Simulation summary

Li2 Nb1 O6 Ta1 (space group R3) by HSE06@PBE -> computed band gap 5.44 eV
Li3 Na1 Se4 Ti1 (space group P-43m) by LDA -> computed band gap 2.09 eV